Computed values

| Crystal | Symmetry | System | Functional | Remark | Result |
|---|---|---|---|---|---|
| formation of [TiO(C$_{6}$H$_{5}$O$_{3}$)(OH)$_{3}$]²⁻ from [TiO(OH)$_{4}$]²⁻ and C$_{6}$H$_{6}$O$_{3}$ in aqueous solution with release of H$_{2}$O | - | ligand, in any protonation state: maltolate | PBE0-D3(BJ)/SMD//B3LYP-D4 with no outer waters | not checked against measurements, and ωB97M-V/SMD's mean absolute error on binding constants is 9.3 log units | log K value for the reaction at 25 °C 5.2 |
| the aqueous cleavage of the Si-Ge bond of SiH(GeH3)F-GeH3 (a cluster model of SiGe) by HF | - | 3 further explicit waters, etchant at 1 mol/L, associative path | ωB97M-V/SMD//B3LYP-D4 | this method missed its lab check | electronic energy ΔE of the third TS (transfer of H) measured from the isolated reactants 15.6 kJ mol⁻¹ |
| Cd-doped InSb (F-43m, 2.3×10²⁰ cm⁻³, 1.56% of In sites substituted) | - | periodic doping, neutral charge state, lattice vectors held at pristine r2SCAN+rVV10 values, SOC off | LAK on r2SCAN geometries | the same calculation in HSE06 missed its lab check | calculated doped-minus-undoped band gap difference using the host-like band edges -0.010 eV |
| organosilicate glass (SiCOH) with CH2 as a quarter of its bridges (modelled as Si32C16O48H32) | - | reaction Si-O + H2S → Si-SH + H-O of one molecule with one Si-O bond, at one 1.62 Å bond picked for a low product, with the attacked Si bonded to 4 O, and the leaving O to 2 Si at an angle of 131° to the bond | r2SCAN on r2SCAN+rVV10 geometries | not checked against measurements; the glass is a bond-switching model | energy of the unreacted molecule adjacent to the bond vs. the isolated molecule and guest-free glass -0.14 eV |
| monoclinic HfO$_{2}$ | - | Ba$_{\mathrm{Hf}}$-Ta$_{\mathrm{Hf}}$, μ$_{tot}$(q = +2) = 1 μB, μ$_{tot}$(q = +1) = 0 μB | r2SCAN meta-GGA | one charge would lose its carrier to a band; from an extrapolated curve; such barriers missed their lab check, and real ones can be far lower | classical barrier to electron trapping by the defect in charge state +2, from configuration-coordinate curves 1.74 eV |
| dissociation of adsorbed SiHCl$_{3}$ into adsorbed SiHCl$_{2}$ and Cl on Ni/Si-terminated NiSi(111) with 7.8 preadsorbed Ni atoms per nm² | - | simulation cell of 1.16 nm² in the surface plane | r2SCAN+rVV10//rev-vdW-DF2 | the same calculation in rev-vdW-DF2 missed its lab check on clean surfaces' barriers; an adsorbed state may be short-lived; only an estimate, as no saddle converged | reverse barrier referenced to the products adsorbed separately 1.36 eV |
| β-ZrF$_{4}$ (100) facet | - | reaction Zr(CH3COO)3* + F* + CH3COOH(g) → Zr(CH3COO)4* + HF(g) at a top Zr atom (originally bonded to 6 F), lateral cell area of 1.54 nm² | RPBE//r2SCAN+rVV10 | not checked against measurements; a state may be metastable | reaction energy of the ligand uptake step 1.77 eV |
| reaction Pt(CH3)2(CO)2* → Pt(CH3)2(CO)* + CO* on Si-terminated PtSi(011) (axes b < a < c) precovered with 17.7 Pt per nm² | - | simulation cell of 1.58 nm² in the surface plane | RPBE//rev-vdW-DF2 | an adsorbed state may be short-lived; it may split as it lands | activation energy from the adsorbed reactant 0.10 eV |
| NiSi$_{2}$ | #225 | H$_{\mathrm{i}}$, alternative low-energy site, H coordinated by 1 Ni, 1.57 Å from the nearest ideal Ni position | r2SCAN+rVV10 on rescaled r2SCAN geometries | not checked against measurements | ZPE-uncorrected site energy measured from the r2SCAN-preferred hydrogen site (coordination of 8 Si and 6 Ni) 0.24 eV |
| HfZrO4 | Pc | C on O's site next to Ta on Hf's site, polar orthorhombic phase, Hf and Zr in alternate (001) planes, charge -3, at a 4-fold site of O, C1 symmetry, local vibrational mode: the only one | PBEsol at r2SCAN's lattice | its lab check passed, but had no case like this | harmonic vibrational wavenumber 832 cm⁻¹ |
| interstitial hydrogen close to the interface of a-HfO$_{2}$ on 1L WSe$_{2}$ | - | 0.3 Å into the monolayer WSe2 from interface 2, bonded to 1 O at charge +1, bonded to 1 Se at charge -1, Fermi level at the VBM of monolayer WSe2, against H2 molecules | HISS | one site in one model; includes a wider rearrangement of the stack; the defect moves or rebonds away from this site; its depth differs with its charge; not checked against measurements | defect formation energy E$_{f}$ for q = +1 -1.79 eV |
| corundum (Al$_{2}$O$_{3}$) | - | Ga$_{\mathrm{Al}}$-Vac$_{\mathrm{O}}$, global-minimum configuration found for each charge state | r2SCAN meta-GGA | not checked against measurements | relaxation volume at charge +2, Fermi level at the top of the valence band 6.5 Å^3; relaxation volume in charge state +2 with the Fermi level at the conduction band minimum 22.4 Å^3; change in formation energy per unit tensile biaxial strain in the (001) plane for charge state +2 with the Fermi level at the valence band maximum -12 meV/%; strain derivative of the defect formation energy for uniaxial stress along [100] (tensile strain positive), charge state +2, E$_{F}$ at the VBM, minimum over defect orientations -13 meV/%; maximum strain derivative of the defect formation energy over orientations, uniaxial tension along [100], charge state +2, Fermi level at the VBM 2 meV/% |
| Si$_{3}$Ge:Zn (P-4m2, [Zn] = 7.5×10²⁰ cm⁻³, 2.08% of Si sites) | - | chemically ordered alloy, neutral supercell dopants, site coordinated by 2 Si + 2 Ge, host r2SCAN lattice constants, mm2 site symmetry, SOC neglected | LAK on r2SCAN geometries | not checked against measurements; another form is close in energy, and other methods may prefer it; its carriers are neither clearly free nor bound; the valence band edge is ill-defined | calculated average minority-spin in-gap impurity band energy relative to the VBM 0.17 eV; calculated offset from the valence band maximum to the lower edge of the minority-spin in-gap dopant band 0.03 eV; calculated minority-spin in-gap impurity band maximum above the valence band edge 0.42 eV; occupancy of the minority-spin in-gap impurity band 2 %; in-gap IB weight on Zn (minority spin, ↓) 13 %; combined contribution of the sites adjacent to the Zn dopant to the spin-minority defect band in the gap 32 % |
| gas-phase dissociative ionization e⁻ + Mg(NEtMe)2 → Mg(NEtMe)⁺ (rearranged) + NEtMe + 2 e⁻ | - | - | PBE0-D3(BJ)//ωB97X-D3(BJ) | not checked against measurements | thermodynamic threshold energy at 0 K 9.48 eV |
| isolated Os⁰–Ir⁰ atom pair | - | lowest state found, referenced to the free atoms | scalar-relativistic Hartree-Fock | not checked against measurements; lacks spin-orbit coupling, which matters here | V(r = 1.8 Å) 6.721 eV; V(r = 2 Å) 2.188 eV |
| reaction Ti(CH$_{3}$)Cl$_{3}$* → TiCl$_{3}$* + CH$_{3}$* on Si-terminated C54-TiSi$_{2}$(111) precovered with 17.6 Ti per nm² | - | simulation cell of 1.36 nm² in the surface plane | optB88-vdW//rev-vdW-DF2 | the same calculation in rev-vdW-DF2 missed its lab check on clean surfaces' barriers; the clean surface's value is doubtful | ΔE$_{TS}$ relative to the clean surface (gas-phase reference for both) -3.85 eV |